Computed values

compound	case	theory	remark	initial-state ΔBE(O 1s) vs. the O mean in the defect-free film [eV]	initial-state O 1s core-level shift (CLS) from the same atom's binding energy in the pristine structure [eV]
non-crystalline In–Ga–Zn oxide with [In]:[Ga]:[Zn] = 10:1:1	O atom (bonded to 3 In and 1 Zn; 2.94 Å from the defect) at an O vacancy (charge +2; the missing O was bonded to 3 In and 1 Zn; nearest metals Zn at 2.3 Å, In at 2.3 Å, In at 2.4 Å, In at 2.7 Å and Zn at 3.1 Å)	r2SCAN	not checked against measurements; a learned potential made the glass; without the cell's charged background, about 0.2 eV higher per unit of positive charge; with the core hole its sign may differ	0.55	0.26
non-crystalline In–Ga–Zn oxide with [In]:[Ga]:[Zn] = 4:1:1	O atom (bonded to 2 In and 2 Ga; 3.67 Å from the defect) at an O vacancy holding one H (charge +1; as H on metal; the missing O was bonded to 3 In and 1 Zn; nearest metals In at 2.0 Å, In at 2.2 Å, Zn at 2.3 Å, In at 2.4 Å and Zn at 3.2 Å)	r2SCAN	not checked against measurements; a learned potential made the glass; without the cell's charged background, about 0.2 eV higher per unit of positive charge; with the core hole its sign may differ	0.67	0.15
non-crystalline In–Ga–Zn oxide with [In]:[Ga]:[Zn] = 5:1:3	O atom (bonded to 2 In and 2 Zn; 3.16 Å from the defect) at an O vacancy holding one H (charge +1; as H on metal; the missing O was bonded to 3 In and 1 Zn; nearest metals In at 1.9 Å, In at 2.5 Å, In at 2.5 Å, Zn at 2.6 Å and In at 3.3 Å)	r2SCAN	not checked against measurements; a learned potential made the glass; includes a lasting rearrangement of the glass; without the cell's charged background, about 0.2 eV higher per unit of positive charge; with the core hole its sign may differ	0.33	0.00
amorphous oxide of In and Ga in the atomic ratio 1:1	O atom (of a hydroxyl; neighbours Ga at 1.96 Å (which has 5 O), In at 2.09 Å (6 O); H at 1.008 Å; 1.01 Å from the defect) at interstitial H (charge +1; as a hydroxyl; nearest metals Ga at 2.5 Å, Ga at 2.7 Å, In at 2.7 Å, In at 2.7 Å and Ga at 2.8 Å)	r2SCAN	not checked against measurements; a learned potential made the glass; without the cell's charged background, about 0.2 eV higher per unit of positive charge; with the core hole its sign may differ	0.58	1.14